At the DD-PBE0 on HSE06 geometries level, a N–N defect pair (N_O–N_O) in wurtzite zinc(II) oxide (charge -1, spin 1/2, about Cs symmetry, nucleus: Zn with 1 N at 1.93 Å and 3 O at 2.00 to 2.02 Å, 1.93 Å from the atom with the most spin) shows a quadrupole coupling eQVzz/h of ⁶⁷Zn of -19.4 MHz and a net spin on the atom (in its Voronoi cell) of 0.001 electrons.
At the HSE06 level, P at the O position (P_O) in monoclinic IGZO (InGaZnO₄) in P2/m, No. 10 (Ga and Zn ordered in rows, charge 0, spin 1/2, on the O site with 2 Ga and 2 Zn at a mean 2.03 Å, about Cs symmetry, nucleus: Zn with 4 O at 1.92 to 2.04 Å and 1 P at 2.42 Å, 2.42 Å from the atom with the most spin) (remark: this charge is never the stable one) shows a quadrupole coupling eQVzz/h of ⁶⁷Zn of -9.05 MHz, a field-gradient asymmetry η of 0.18, a net spin on the atom (in its Voronoi cell) of 0.080 electrons, a net s spin on the atom (in its PAW sphere) of 0.005 electrons, a net p spin on the atom (in its PAW sphere) of 0.010 electrons and a net d spin on the atom (in its PAW sphere) of 0.040 electrons.